Simulation summary

- a-SiO₂/(010) β-Ga₂O₃ heterostructure, O atom (bonded to 2 Si at 1.59 to 1.61 Å with an angle of 156°; 1.6 Å into the amorphous SiO2 from the interface) in a stack: HSE06 ΔSCF (remark: atoms' shifts narrowly missed their lab check; one small model of the interface; includes this model's interface dipole) O 1s core-level shift (CLS) referenced to the mean binding energy within the β-phase Ga₂O₃ 1.25 eV
- low-density amorphous structure of InGaZnO₄ at 5.53 grams per cubic centimetre, O atom (of a hydroxyl; neighbours In at 2.18 Å (which has 5 O), In at 2.30 Å (5 O), In at 2.35 Å (6 O); H at 0.977 Å; 0.98 Å from the defect) at interstitial H (charge +1; as a hydroxyl; nearest metals In at 2.6 Å, In at 2.6 Å, In at 2.7 Å, Ga at 2.8 Å and Ga at 2.8 Å): HSE06 ΔSCF on r2SCAN geometries (remark: a learned potential made the glass; includes a lasting rearrangement of the glass; without the cell's charged background, about 0.2 eV higher per unit of positive charge) O 1s core-level shift (CLS) from the mean O binding energy in the pristine film 1.44 eV
- W(110)/m-HfO₂(010)/W(110) stack with 5.6 extra O atoms per nm², O atom (bonded to 1 Hf at 2.01 Å and 2 W at 2.02 to 2.09 Å; 2.6 Å from the defect's centre; 1.6 Å into the monoclinic HfO2(010) from the electrode's outer plane) at interstitial N (1.7 Å into the monoclinic HfO2(010) from the electrode's outer plane) in a stack: r2SCAN ΔSCF (remark: atoms' shifts narrowly missed their lab check; one small model of the interface; atoms move off their sites; the shift's zero is unsure by a few tenths of an eV) O 1s binding energy shift referenced to the average in defect-free monoclinic HfO₂(010) at 3–5.5 Å from the metal -0.85 eV
- HfO₂/SiO₂/Si(110), O atom (bonded to 1 Si at 1.61 Å and 1 Hf at 1.96 Å with an angle of 133°; 0.8 Å into the amorphous SiO2 from the SiO2/HfO2 interface nearest the channel's lower face) in a stack: r2SCAN ΔSCF on HSE06 geometries (remark: atoms' shifts narrowly missed their lab check; one small model of the interface) O 1s binding energy shift with respect to the average peak position within the amorphous SiO₂ on the upper surface of the channel -1.27 eV
- amorphous SiO2 on rutile SnO2(101), O atom (bonded to 2 Si at 1.59 to 1.60 Å with an angle of 142°; 5.5 Å into the amorphous SiO2 from the interface) in a stack: r2SCAN ΔSCF on HSE06 geometries (remark: atoms' shifts narrowly missed their lab check; one small model of the interface; includes this model's interface dipole) core-level O 1s binding-energy shift (relative to the mean line inside the rutile SnO2) 0.95 eV
- Hf₀.₅Zr₀.₅O₂/SiO₂/Si(001), O atom (bonded to 2 Si at 1.62 to 1.64 Å with an angle of 142°; 2.6 Å into the amorphous SiO2 from the Si/SiO2 interface at the channel's lower face) in a stack: HSE06 ΔSCF (remark: atoms' shifts narrowly missed their lab check; one small model of the interface) O 1s binding energy shift with respect to the average peak position within the amorphous SiO₂ on the upper surface of the channel -0.31 eV
- SiO₂/4H-SiC(11̄00) stack, O atom (bonded to 1 H at 1.04 Å, 1 C at 1.53 Å and 1 Si at 1.79 Å; bonded to the added H; 0.3 Å into the amorphous SiO2 from the interface) at interstitial H (charge +1; 0.5 Å into the amorphous SiO2 from the interface) in a stack: r2SCAN ΔSCF on HSE06 geometries (remark: atoms' shifts narrowly missed their lab check; one small model of the interface) core-level shift (CLS) of O 1s from its mean binding energy inside the pristine (defect-free) amorphous SiO₂ 2.30 eV
- TiN(001)/a-Al₂O₃/TiN(001) MIM structure, O atom (bonded to 3 Al at 1.74 to 1.82 Å; 3.9 Å into the amorphous Al2O3 from the electrode's outer plane) in a stack: PBEsol ΔSCF on r2SCAN geometries (remark: atoms' shifts narrowly missed their lab check; one small model of the interface; the stack has a lower, rebuilt form; the shift's zero is unsure by a few tenths of an eV) O 1s CLS vs. mean BE in a-Al₂O₃ at 3–5.5 Å from the metal 0.00 eV, initial-state O 1s core-level BE shift (zero at the mean line 3–5.5 Å from the metal in amorphous Al₂O₃) -0.12 eV, final-state contribution to the O 1s core-level shift relative to the mean line in amorphous Al₂O₃ 3 to 5.5 Å from the metal 0.12 eV